First-principles data

Task: estimate the DFT (PBE) result for AlGaInP3 (Imm2) ((001) biaxial strain, ε = +3%).
Answer: longest distance from Al to its first shell of neighbours 2.426 Å and strain normal to the (001) plane -2.954 %

Task: estimate the DFT (PBEsol) result for Al2InYN4 (Pmmm).
Answer: longest distance from Al to its first shell of neighbours 2.264 Å

Q: What does r2SCAN meta-GGA give for ordered In0.4Ga0.2Al0.4Sb (Cm) ((001) biaxial strain, ε = -3%)?
A: The longest distance from Al to its first shell of neighbours is 2.666 Å and the strain normal to the (001) plane is 2.465 %.

Task: estimate the r2SCAN meta-GGA result for ordered TiTa0.5Nb0.5Al6 (Pmmm) (-2% strain applied along the [100] axis).
Answer: longest distance from Al to its first shell of neighbours 2.897 Å and mean transverse strain 0.534 %

Task: estimate the DFT (PBE) result for Y2Zr3Al3 (Amm2) (-2% biaxial strain in the (010) plane).
Answer: longest distance from Al to its first shell of neighbours 3.352 Å and strain normal to the (010) plane 2.639 %

Task: estimate the DFT (PBE) result for ordered Ga0.5Al0.5P0.75As0.25 (Amm2) (+1.2% strain applied along the [010] axis).
Answer: longest distance from Al to its first shell of neighbours 2.440 Å and mean transverse strain -0.281 %

Task: estimate the DFT (PBEsol) result for Hf2CuAl3 (Cm) (-1% biaxial strain in the (001) plane).
Answer: longest distance from Al to its first shell of neighbours 2.975 Å and strain normal to the (001) plane 0.677 %

Q: What does DFT (PBE) give for AlInO3 (C2/m) (pressure: 6 GPa)?
A: The longest distance from Al to its first shell of neighbours is 1.800 Å and the change in volume is -3.877 %.

Task: estimate the r2SCAN meta-GGA result for YSc2AlN4 (Cm) (+1.5% biaxial strain in the (100) plane).
Answer: longest distance from Al to its first shell of neighbours 2.185 Å and strain normal to the (100) plane -0.577 %

Q: What does DFT (PBEsol) give for ordered Al2Te0.5Se0.5P (Fmm2) (pressure: 6 GPa)?
A: The longest distance from Al to its first shell of neighbours is 2.625 Å and the change in volume is -12.08 %.

Task: estimate the DFT (PBEsol) result for Al4CuRu (P2_1/m) (-1.5% strain applied along the [001] axis).
Answer: longest distance from Al to its first shell of neighbours 3.087 Å

Q: What does DFT (PBEsol) give for Al5Ti3 (Pmmm) (-1% strain applied along the [100] axis)?
A: The longest distance from Al to its first shell of neighbours is 2.934 Å and the mean transverse strain is 0.293 %.